DFT results

optB88-vdW run on Fe2HfPd9 (space group P-3m1) (remark: not the ground state) finished: net magnetization = 0.69 μB per atom
PBEsol run on Al3Co4Si (space group Im-3m) finished: net magnetization = 0.16 μB per atom
LDA run on CrO2S3Sb2 (space group I4/mmm) finished: net magnetization = 0.35 μB per atom
r²SCAN run on CoPt2 (space group Immm) finished: net magnetization = 0.92 μB per atom